First-principles data

| compound | symmetry | system | functional | remark | result |
|---|---|---|---|---|---|
| Mn1 O2 S1 Se1 Sr2 Zn1 | P3m1 | 2/2 SL | PBEsol | - | average volume per atom 19.8 Å³ per atom |
| Cd1 Mg1 Se1 Te1 | P4mm | 2/2 SL | PET-OMAD-S (machine-learned potential) | - | bulk modulus K 55 GPa |
| Ge4 Ti1 Zr1 | Amm2 | - | PBEsol | - | ΔEf -0.60 eV per atom |
| Hf2Ti2Fe3Ir | P4mm | 2 + 2 superlattice | PET-OMat-S (machine-learned potential) | - | Voigt–Reuss–Hill shear modulus 66.89 GPa; Hill-averaged Young's modulus 177.8 GPa; highest Gamma-point phonon wavenumber of the calculated cell 312.1 1/cm; Hill-averaged Poisson ratio 0.330; isotropic aggregate VP 4.798 km s⁻¹; transverse elastic wave velocity in the polycrystal 2.419 km s⁻¹ |
| Ga2 Sb1 Y1 | P4/mmm | - | HSE06 | - | theoretical energy band gap 0.00 eV |
| Au3 Bi2 In1 | I4/mmm | - | r2SCAN | - | average volume per atom 24.8 Å³ per atom |
| HfGe | Pnma | - | PBEsol | - | mean density of states in a window of roughly ±0.4 eV centred on EF 0.278 states/eV per atom |
| Al1 O4 V1 | Fd-3m | - | PBEsol | - | average volume per atom 11.0 Å³ per atom |
| Fe4 Ni1 Pt1 | P6/mmm | - | r2SCAN | - | mean density of states in a window of roughly ±0.4 eV centred on EF 0.869 states/eV per atom; near-EF spin polarization -73.71 %; largest local magnetic moment (spin contribution) 2.883 μ_B |
| Au1 Cs1 S2 | P4/mbm | - | HSE06 | - | theoretical energy band gap 2.13 eV |
| Br2 Cl2 Li2 Mn1 | Pmm2 | 2/2 SL | r2SCAN | - | effective mass of electrons 1.75 mₑ |
| Cd2 Ge1 N4 Si1 | I-4 | 1/1 SL | LDA | - | effective mass of electrons 0.23 mₑ |
| Co1 Se1 | - | freestanding sheet, 2L, θ = 180°, Se atop Co | r²SCAN+rVV10 | - | mean density of states in a window of roughly ±0.2 eV centred on EF 0.826 states/eV per atom; adhesion energy between the two layers 0.364 J m-2 |
| Nb2NiPt | Pmm2 | 1 + 1 superlattice | TM | - | ΔEf -0.36 eV per atom |
| O4 Sn1 Zr1 | P-421m | 2/2 SL | HSE06 | - | mass density 6.092 g/cc; average distance from each atom to its closest neighbor 2.070 Å; a-axis lattice constant 4.808 Å; unit-cell parameter c 6.460 Å; average nearest-neighbor distance around Sn (CN = 6) 2.070 Å; average nearest-neighbor distance around Zr (CN = 6) 2.099 Å |
| Mn1 Se1 Te1 | - | freestanding sheet, parallel bilayer, Se-on-Te stacking | HSE03 | - | mean density of states in a window of roughly ±0.2 eV centred on EF 0.347 states/eV per atom; near-EF spin polarization 74.34 %; largest local magnetic moment (spin contribution) 3.854 μ_B |
| HfZr3Ti3In | P-6m2 | 1 + 1 superlattice | PBEsol | - | mean density of states in a window of roughly ±0.4 eV centred on EF 1.156 states/eV per atom |
| Nb6CoRh | Pm-3 | 1 + 1 superlattice | PBEsol | - | mean density of states in a window of roughly ±0.4 eV centred on EF 0.969 states/eV per atom |
| Ni2AgPb | I4/mmm | - | MACE-MPA-0 (machine-learned potential) | - | ΔEf 0.21 eV per atom |
| Ga2 Ir1 Li2 Ni2 Ru1 | P-4m2 | 1/1 SL | PBEsol | - | average volume per atom 12.0 Å³ per atom |
| Cl1 Cr1 S1 | - | freestanding sheet, 2L, θ = 180°, Cl atop Cr | rVV10 | doubtful | EA 5.49 eV |
| Ge1 Pt1 Si2 Sr1 | I4mm | - | HSE06 | - | mean density of states in a window of roughly ±0.4 eV centred on EF 0.249 states/eV per atom |
| Ga2 S2 Se2 Zn1 | P-42m | 2/2 SL | PET-OMAD-S (machine-learned potential) | - | bulk modulus K 50 GPa |
| Li1 Se1 Sm1 Te1 | R3m | 1/1 SL | PET-OMat-S (machine-learned potential) | - | Debye temperature derived from elastic moduli 190.4 K |
| Co1 Ni1 Zr4 | I422 | - | PBEsol | - | average volume per atom 17.6 Å³ per atom |
| Co1 In1 Mg1 Ni1 | F-43m | - | LDA | - | ΔEf -0.09 eV per atom |
| CaAu3Ga | I4mm | - | PBEsol | - | mean density of states in a window of roughly ±0.4 eV centred on EF 0.390 states/eV per atom |
| Ca2Rh2SiGeN2 | P21/m | 2 + 2 superlattice | r2SCAN | - | mean density of states in a window of roughly ±0.4 eV centred on EF 0.192 states/eV per atom |
| Co1 Mn1 Zn2 | P4/mmm | - | PBEsol | - | magnetic moment 1.07 Bohr magnetons per atom |
| As2 Cu2 Ge1 Si1 Te2 | R3m | 1/1 SL | PET-OMat-S (machine-learned potential) | - | average volume per atom 24.8 Å³ per atom |
| Pb3 S1 Se1 Sn1 Te2 | Cm | 1/1 SL | r2SCAN | - | ΔEf -0.51 eV per atom |
| Rh3Ir | P63/mmc | - | r²SCAN+SOC | - | mean density of states in a window of roughly ±0.4 eV centred on EF 1.463 states/eV per atom |